Computed values

compound; case; method; remark; highest harmonic wavenumber of the defect's atoms, with the host held [cm-1]; Bader charge of that Cl [e]
Cl on O's site in amorphous InGaZnO4; charge +1, as a chloride ion, with Cl bonded to Zn at 2.29 Å, In at 2.67 Å, In at 2.75 Å; r2SCAN meta-GGA; a learned potential made the glass; 283; -0.65